NiSn3O4, sheet; DFT (PBE) (remark: doubtful: the cell and its end members may not have kept one structure); mixing enthalpy ΔH_mix with respect to SnO and NiO in the same 2D structure -31.48 meV/atom